We ran PBEsol on HSE06 geometries on an interstitial nitrogen atom complexed with substitutional arsenic in Si (charge +1, spin 1/2, about C1 symmetry, nucleus: Si with 1 N at 1.74 Å and 3 Si at 2.29 to 2.63 Å, with the most spin) (remark: this charge is never the stable one) and found that its net spin on the atom (in its Voronoi cell) is 0.291 electrons.